Computed values

[r²SCAN+rVV10] bare W(110) surface, reaction HfCl4 → HfCl3* + Cl* at a full inhibitor layer of methanethiol (bound by MeSH → CH3S* + ½ H2; 8.1 per nm²), 1.48 nm² surface unit cell (remark: other bonds change too; the inhibitors move aside, over an unknown barrier): q_Bader of the reacting W atom at the transition state = 0.32 e, q_Bader of the reacting Hf atom at the transition state = 2.35 e, q_Bader of the reacting Cl atom at the transition state = -0.66 e